Calculated properties

According to DFT (LDA), Ca2Mg3La intermetallic in P4/mmm has a density of states within about 0.4 eV of the Fermi level of 0.935 states/eV per atom.
According to DFT-HSE06, Se incorporated on the B sublattice in AlB2-type manganese diboride (substitution level 1/16) has a density of states within about 0.4 eV of the Fermi level of 0.184 states/eV per atom, a spin polarisation near the Fermi level of 0.19 %, a net spin moment of the cell of 1.162 μB and a largest spin moment on one atom of 4.104 μB.
At the r2SCAN+D3(BJ)-ATM level, a neutral Pt monovacancy in NbPtPd4 intermetallic in Cmmm (36 atoms per supercell) shows a density of states within about 0.4 eV of the Fermi level of 0.623 states/eV per atom.
At the SCAN level, Ni3Al3Ga intermetallic in R-3m shows a density of states within about 0.4 eV of the Fermi level of 0.426 states/eV per atom.
According to GAM, vanadium incorporated on the Nb sublattice in TaNb2Mo3 intermetallic in P4/mmm (substitution level 1/8) has a density of states within about 0.4 eV of the Fermi level of 0.836 states/eV per atom.
According to DFT-PBEsol, Zn substituting for Al (next to 6 Al, 2 Nb, 2 Ti and 2 W) in TiNbWAl5 in P4/mmm (1 in 20) has a density of states within about 0.4 eV of the Fermi level of 0.554 states/eV per atom.
According to revTPSS, Sn incorporated on the Nb sublattice in Ta2NbRu3 intermetallic in P4/mmm (substitution level 1/4) has a density of states within about 0.4 eV of the Fermi level of 0.915 states/eV per atom.
According to DFT-PBEsol, Pb incorporated on the Pd sublattice (11-fold site) in hexagonal Pd2Ge in P-62m (Pb doping level: 5.56%) has a density of states within about 0.4 eV of the Fermi level of 0.247 states/eV per atom.
At the r2SCAN+SOC level, a neutral Hf monovacancy (15-fold site) in hafnium platinum antimonide Hf10PtSb5 in C2 (32 atoms per supercell) shows a density of states within about 0.4 eV of the Fermi level of 0.649 states/eV per atom.
At the DFT-PBEsol level, Cr12CoRu3 intermetallic in Fm-3 shows a density of states within about 0.4 eV of the Fermi level of 1.304 states/eV per atom and an energy of mixing from Cr3Ru and Cr3Co in the Pm-3n structure of 2.861 meV/atom.
At the DFT-HSE06 level, Y incorporated on the La sublattice in LaNiCu2 intermetallic in P63/mmc (Y doping level: 25%) shows a density of states within about 0.4 eV of the Fermi level of 0.468 states/eV per atom.
At the mTASK level, Hf4TaSe5Te5 in P3m1 shows a density of states within about 0.4 eV of the Fermi level of 0.189 states/eV per atom.
According to DFT-r2SCAN, a neutral vanadium antisite on the Ti site (12-fold site) in TiVCSi in Pmm2 (32 atoms per supercell) has a density of states within about 0.4 eV of the Fermi level of 0.581 states/eV per atom.
At the r2SCAN+SOC level, HfNb11 intermetallic in Cmmm shows a density of states within about 0.4 eV of the Fermi level of 1.361 states/eV per atom.
According to AM05, Co substituting for Ru in RuCuAl4 in I4/mmm (1 in 4) has a density of states within about 0.4 eV of the Fermi level of 0.474 states/eV per atom.
According to optB88-vdW, neutral interstitial H in SnPtSSe3 in P3m1 (24 atoms per supercell) has a density of states within about 0.4 eV of the Fermi level of 0.262 states/eV per atom.